Calculated properties

Compound; Symmetry; Case; measured; Functional; Energy of formation [eV per atom]
Ni3Be2; I4/mmm; -; -; r2SCAN; -0.36
BiSc3S6; No. 206; -; -; HSE06; -1.64
InTaO4; P4/m; -; -; r2SCAN; -2.48
Ti7Hg3C6; No. 164; -; -; r2SCAN; -0.78
LiIr4Al3; No. 139; -; -; r2SCAN+rVV10; -0.87
CaTa2O6; No. 26; -; -; r2SCAN; -3.27
NiAs-type MgPo; -; -; -; r2SCAN+rVV10; -0.72
Hf2VMoSi2; No. 115; -; -; r2SCAN; -0.74
Sr5Ru3H16; No. 160; -; -; r2SCAN; -0.62
Cu2S; P43212; -; Cu2S (α): formation enthalpy -79.5 kJ/mol (298.15 K); r2SCANh; -0.26
UHf3C4; No. 166; -; -; r2SCAN; -0.87
LiPtRhO4; Imma; -; -; r2SCAN; -1.14
Mn3Ga4; No. 12; -; -; r2SCAN; -0.15
TiP-type ZrAs; P63/mmc; -; -; r2SCAN; -1.33
HfNi8InGa6; No. 221; -; -; r2SCAN+rVV10; -0.34
1T-HfTe2; -; NM calculation; -; r2SCAN+rVV10; -0.98
Ni2PdGe3; No. 65; -; -; r2SCAN; -0.21
Al2(CN2)3; No. 167; -; -; r2SCAN; -0.53
Sc7Ta8N16; No. 164; -; -; r2SCAN; -1.76
LiIn7V7O28(ClO4); P1; -; -; r2SCANh; -2.04
Cs2Y2Ti3O10; No. 15; -; -; r2SCAN+U+rVV10; -3.30
ordered Na4MgIn2Sn0.5Ge0.5Te0.5Se2S5.5; No. 1; -; -; r2SCAN; -1.06
Sc2Nb2F13; No. 1; -; -; r2SCAN; -3.63
ZnCrO4; No. 82; -; -; r2SCAN; -1.71